Computed values

GGA-PBEsol gives inverse perovskite LiBaF3 a lowest optical phonon frequency at Γ (imaginary shown as negative) of 128.7 cm-1, a directionally averaged lattice thermal conductivity κL at 300 K of 2.797 W/mK and an isotopically pure lattice thermal conductivity κ_pure at 300 K, averaged over x, y and z of 2.806 W/mK.
GGA-PBEsol predicts that infinite-layer CaCuO2 has a lowest optical phonon frequency at Γ (imaginary shown as negative) of 114.6 cm-1.
r2SCAN meta-GGA predicts that HfZrC2 (R-3m) has a lowest optical phonon frequency at Γ (imaginary shown as negative) of 156.6 cm-1.
GGA-PBEsol predicts that Hf2VN3 (P-3m1) (remark: doubtful) has a lowest optical phonon frequency at Γ (imaginary shown as negative) of 112.3 cm-1.
GGA-PBEsol gives ordered Hf0.5Zr0.5NbN2 (P-6m2) a lowest optical phonon frequency at Γ (imaginary shown as negative) of 91.76 cm-1, a phonon contribution to the basal-plane electrical resistivity at 300 K of 34.60 μΩ cm, a phonon resistivity ρph parallel to c at T = 300 K of 17.91 μΩ cm, a total EPC strength λ of 0.453 and an electronic mean free path ℓ at 300 K of 5.679 nm.
PET-OMAD-S (machine-learned potential) predicts that matlockite-type BaFI (P4/nmm) has a lowest optical phonon frequency at Γ (imaginary shown as negative) of 60.44 cm-1.
DFT-LDA predicts that RuAu (P-6m2) has a lowest optical phonon frequency at Γ (imaginary shown as negative) of 105.8 cm-1.
GGA-PBEsol predicts that NiAg3 (P-6m2) has a lowest optical phonon frequency at Γ (imaginary shown as negative) of 52.88 cm-1.